DFT results

Task: estimate the DD-RSH-CAM result for Cu on W's site in 2H-WS2 (P63/mmc) (remark: less sure for a partly filled d or f shell; this method missed its lab check).
Answer: transition level above valence band (0/-1) 0.54 eV and transition level below conduction band (0/-1) 1.08 eV

Q: What does DD-RSH-CAM give for the Ti interstitial (Tiᵢ) in monoclinic HfO₂ (P2₁/c) (remark: a lower state may be missing; less sure for a partly filled d or f shell; this method missed its lab check)?
A: The transition level above valence band (+4/+3) is 2.74 eV, the transition level below conduction band (+4/+3) is 4.04 eV, the transition level above valence band (+3/+2) is 4.07 eV, the transition level below conduction band (+3/+2) is 2.71 eV, the transition level above valence band (+2/+1) is 4.95 eV and the transition level below conduction band (+2/+1) is 1.83 eV.

Task: estimate the DD-r2SCAN result for C on O's site in rutile SnO2 (P42/mnm) (in its lowest form at each charge) (remark: not checked against measurements).
Answer: transition level above valence band (+2/-1) 2.96 eV, pressure coefficient of the transition level's height above the valence band (+2/-1) 5 meV/GPa and pressure coefficient of the transition level's depth below the conduction band (+2/-1) 49 meV/GPa

Task: estimate the hybrid DFT (HSE06) result for N on C's site next to a vacancy of C in 4H-SiC (P63mc) (in its lowest form at each charge) (remark: its two charges lie on unlike sites or axes; not checked against measurements).
Answer: transition level above valence band (+1/0) 1.82 eV, pressure coefficient of the transition level's height above the valence band (+1/0) 13 meV/GPa and pressure coefficient of the transition level's depth below the conduction band (+1/0) -11 meV/GPa

Q: What does hybrid DFT (HSE06) give for a C dopant on a Hf site (CHf) in ordered Hf₀.₅Zr₀.₅O₂ (Cmmm) (remark: the host's gap may be too narrow)?
A: The transition level above valence band (0/-2) is 4.32 eV and the transition level below conduction band (0/-2) is 1.00 eV.

Task: estimate the rev-vdW-DF2 result for O on S's site beside a vacancy of S across the layer in free-standing monolayer 2H-MoS2 (remark: such values missed their lab check).
Answer: transition level above valence band (+1/0) -0.21 eV, transition level below conduction band (+1/0) 1.94 eV, transition level relative to the vacuum level (+1/0) -6.37 eV, transition level above valence band (0/-1) 1.62 eV, transition level below conduction band (0/-1) 0.11 eV and transition level relative to the vacuum level (0/-1) -4.54 eV

Task: estimate the DD-r2SCAN result for the Nb interstitial (Nbᵢ) in Si (ground-state configuration in each charge state) (remark: the spin is unsure).
Answer: transition level above valence band (+1/0) 0.54 eV, pressure coefficient of the transition level's height above the valence band (+1/0) -15 meV/GPa and pressure coefficient of the transition level's depth below the conduction band (+1/0) -2 meV/GPa
Measurements on Si (Fd-3m) find a defect level above the valence band of 0.62 eV (for Nb, donor, interstitial).

Q: What does DD-RSH-CAM give for Nb on Y's site in cubic Y2O3 (Ia-3) (on the 8a site with 6 O neighbours at a mean 2.28 Å) (remark: less sure for a partly filled d or f shell; the host's gap may be too wide)?
A: The transition level above valence band (+2/+1) is 4.46 eV, the transition level below conduction band (+2/+1) is 2.62 eV, the transition level above valence band (+1/0) is 5.43 eV, the transition level below conduction band (+1/0) is 1.66 eV, the transition level above valence band (0/-1) is 6.05 eV and the transition level below conduction band (0/-1) is 1.03 eV.

Q: What does r2SCAN with HSE06 band edges give for Bi at the Al position in 2H-AlN (remark: spin-orbit coupling matters here, and is left out; the host's gap may be too narrow)?
A: The transition level above valence band (+1/0) is 2.65 eV and the transition level below conduction band (+1/0) is 2.95 eV.

Task: estimate the hybrid DFT (HSE06) result for N on Se's site in free-standing monolayer 1T-PtSe2 (remark: such values missed their lab check).
Answer: transition level above valence band (0/-1) 1.85 eV, transition level below conduction band (0/-1) 0.12 eV and transition level relative to the vacuum level (0/-1) -4.28 eV

Task: estimate the r2SCAN with HSE06 band edges + a polaron self-interaction correction result for an Ag dopant on an Al site (AgAl) in ordered In₀.₂₅Al₀.₇₅P (P4̄3m) (ordered phase of the alloy) (remark: less sure for a partly filled d or f shell; may be too deep; a charge may not be stable; the host's gap may be too narrow).
Answer: transition level above valence band (-1/-2) 1.39 eV and transition level below conduction band (-1/-2) 1.01 eV

Q: What does r2SCAN with HSE06 band edges give for the Mo interstitial (Moᵢ) in cubic SrTiO₃ (remark: a lower state may be missing; less sure for a partly filled d or f shell; the host's gap is unsure)?
A: The transition level above valence band (+5/+4) is 2.24 eV, the transition level below conduction band (+5/+4) is 1.09 eV, the transition level above valence band (+4/+2) is 2.52 eV, the transition level below conduction band (+4/+2) is 0.81 eV, the transition level above valence band (+2/+1) is 2.69 eV and the transition level below conduction band (+2/+1) is 0.64 eV.

Q: What does hybrid DFT (HSE06) give for interstitial O in α-quartz SiO2 (P3221) (net spin 0 μB at charge 0 and 1 μB at charge -1)?
A: The transition level above valence band (0/-1) is 4.14 eV and the transition level below conduction band (0/-1) is 3.68 eV.

Q: What does r2SCAN with HSE06 band edges give for the Cu interstitial (Cuᵢ) in Pb₂ZrTiO₆ (R3m) (remark: a lower state may be missing; less sure for a partly filled d or f shell; the host's gap is unsure)?
A: The transition level above valence band (+3/+2) is 0.86 eV, the transition level below conduction band (+3/+2) is 3.02 eV, the transition level above valence band (+2/+1) is 1.87 eV and the transition level below conduction band (+2/+1) is 2.01 eV.

Q: What does r2SCAN with HSE06 band edges give for the Si interstitial (Siᵢ) in rhombohedral YOF (remark: a lower state may be missing; the guest may have taken a host atom's site; an unsure finite-size correction; the host's gap may be too narrow)?
A: The transition level above valence band (+4/+2) is 3.59 eV and the transition level below conduction band (+4/+2) is 3.05 eV.

Task: estimate the r2SCAN+rVV10 with spin–orbit coupling result for N on Se's site beside N on Se's site in the same plane in free-standing monolayer 2H-WSe2 (remark: such values missed their lab check).
Answer: transition level above valence band (0/-1) 0.63 eV, transition level below conduction band (0/-1) 0.78 eV, transition level relative to the vacuum level (0/-1) -4.46 eV, transition level above valence band (-1/-2) 1.53 eV, transition level below conduction band (-1/-2) -0.12 eV and transition level relative to the vacuum level (-1/-2) -3.55 eV

Q: What does r2SCAN with HSE06 band edges give for a C dopant on a N site (CN) in sinoite (Si₂ON₂) (remark: the host's gap may be too narrow; this method missed its lab check)?
A: The transition level above valence band (0/-1) is 2.80 eV and the transition level below conduction band (0/-1) is 3.82 eV.

Q: What does dielectric-dependent range-separated hybrid r2SCAN give for interstitial C inside the layer in free-standing monolayer 2H-MoTe2 (remark: the defect holds the carrier little better than the perfect sheet does; such values missed their lab check)?
A: The transition level above valence band (0/-1) is 2.01 eV, the transition level below conduction band (0/-1) is -0.10 eV, the transition level relative to the vacuum level (0/-1) is -3.39 eV, the transition level above valence band (-1/-2) is 2.00 eV, the transition level below conduction band (-1/-2) is -0.10 eV and the transition level relative to the vacuum level (-1/-2) is -3.40 eV.

Q: What does HISS give for a Si antisite on the N site (SiN) in beta-Si₃N₄ (3-fold Si-coordinated N site, mean distance 1.73 Å, total magnetic moment 1 μB for q = 0 and 0 μB for q = -1, metastable configuration for q = -1) (remark: one charge is never the lowest (negative U); this method missed its lab check)?
A: The transition level above valence band (0/-1) is 4.82 eV and the transition level below conduction band (0/-1) is 1.81 eV.

Task: estimate the DD-r2SCAN result for an Al dopant on a Zr site (AlZr) in monoclinic ZrO₂ (P2₁/c) (μ_tot(q = 0) = 1 μB, μ_tot(q = -1) = 0 μB) (remark: the same atoms are lower as another defect).
Answer: transition level above valence band (0/-1) 1.39 eV and transition level below conduction band (0/-1) 4.62 eV

Task: estimate the DD-RSH-CAM result for the N interstitial (Nᵢ) in alpha-GeSe (remark: a charge may not be stable; a lower state may be missing; this method missed its lab check).
Answer: transition level above valence band (-1/-3) 1.17 eV and transition level below conduction band (-1/-3) 0.12 eV

Task: estimate the r2SCAN+rVV10 result for a vacancy of Se in free-standing monolayer PdSe2 (pentagonal) (remark: such values missed their lab check).
Answer: transition level above valence band (+1/0) -0.29 eV, transition level below conduction band (+1/0) 1.90 eV, transition level relative to the vacuum level (+1/0) -5.90 eV, transition level above valence band (0/-1) 1.54 eV, transition level below conduction band (0/-1) 0.07 eV and transition level relative to the vacuum level (0/-1) -4.08 eV

Task: estimate the hybrid DFT (HSE06) result for O-for-Bi substitution in a freestanding monolayer of BiOCl (remark: the same atoms are lower as another defect; such values missed their lab check).
Answer: transition level above valence band (+2/0) 0.28 eV, transition level below conduction band (+2/0) 3.49 eV and transition level relative to the vacuum level (+2/0) -7.90 eV

Task: estimate the hybrid DFT (HSE06) result for N on O's site in amorphous InGaZnO4 (cooled at 270 K/ps) (at an O site originally bonded to Zn at 2.00 Å, Zn at 2.00 Å, In at 2.09 Å, Ga at 2.26 Å) (remark: a learned potential made the glass; not checked against measurements, and a related check on crystals missed; one site in one model; includes a lasting rearrangement of the glass).
Answer: transition level above valence band (+1/-1) 1.86 eV

Q: What does DFT (r2SCAN) give for Mn on Ti's site in anatase TiO2 (I41/amd) (in its lowest form at each charge) (remark: one charge would lose its carrier to a band; not checked against measurements)?
A: The transition level above valence band (-1/-2) is 2.63 eV, the pressure coefficient of the transition level's height above the valence band (-1/-2) is 31 meV/GPa and the pressure coefficient of the transition level's depth below the conduction band (-1/-2) is -35 meV/GPa.

Task: estimate the DFT (r2SCAN) result for Hf on a lattice site (HfC) in cubic diamond (C) (μ_tot(q = 0) = 0 μB, μ_tot(q = -1) = 1 μB) (remark: one charge would lose its carrier to a band; this method missed its lab check).
Answer: transition level above valence band (0/-1) 4.38 eV and transition level below conduction band (0/-1) -0.02 eV

Task: estimate the r2SCAN with HSE06 band edges + a polaron self-interaction correction result for Sr on Ga's site in wurtzite GaN (P63mc) (remark: may be too deep; a charge may not be stable; the host's gap may be too narrow; this method missed its lab check).
Answer: transition level above valence band (0/-1) 0.97 eV and transition level below conduction band (0/-1) 2.24 eV

Task: estimate the r2SCAN with HSE06 band edges result for the Ru interstitial (Ruᵢ) in zinc-blende Ge₀.₅Si₀.₅ (remark: a lower state may be missing; less sure for a partly filled d or f shell).
Answer: transition level above valence band (+1/0) 0.16 eV and transition level below conduction band (+1/0) 0.94 eV

Q: What does hybrid DFT (HSE06) give for a vacancy on the In sublattice (VIn) in CuAu-I ordered In₀.₅Ga₀.₅As (P4̄m2) (ordered alloy, ground-state structure in each charge state) (remark: not checked against measurements)?
A: The transition level above valence band (0/-1) is 0.09 eV, the pressure coefficient of the transition level's height above the valence band (0/-1) is -58 meV/GPa and the pressure coefficient of the transition level's depth below the conduction band (0/-1) is 162 meV/GPa.

Task: estimate the hybrid DFT (HSE06) result for a W dopant on a B site (WB) in hexagonal BN (remark: spin-orbit coupling matters here, and is left out; less sure for a partly filled d or f shell; the host's gap may be too narrow).
Answer: transition level above valence band (+2/+1) 0.97 eV, transition level below conduction band (+2/+1) 4.55 eV, transition level above valence band (+1/0) 3.07 eV, transition level below conduction band (+1/0) 2.44 eV, transition level above valence band (0/-1) 3.79 eV and transition level below conduction band (0/-1) 1.73 eV

Q: What does rev-vdW-DF2 give for Se adatom (on S face) on free-standing Janus 2H-WSSe monolayer (remark: such values missed their lab check)?
A: The transition level above valence band (+1/0) is -0.28 eV, the transition level below conduction band (+1/0) is 2.03 eV, the transition level relative to the vacuum level (+1/0) is -5.92 eV, the transition level above valence band (0/-1) is 2.02 eV, the transition level below conduction band (0/-1) is -0.28 eV and the transition level relative to the vacuum level (0/-1) is -3.62 eV.

Q: What does dielectric-dependent range-separated hybrid r2SCAN give for a single chlorine atom adsorbed on a suspended MoSi₂N₄ monolayer (remark: such values missed their lab check)?
A: The transition level above valence band (+1/0) is 0.15 eV, the transition level below conduction band (+1/0) is 2.70 eV, the transition level relative to the vacuum level (+1/0) is -5.88 eV, the transition level above valence band (0/-1) is 1.09 eV, the transition level below conduction band (0/-1) is 1.76 eV and the transition level relative to the vacuum level (0/-1) is -4.94 eV.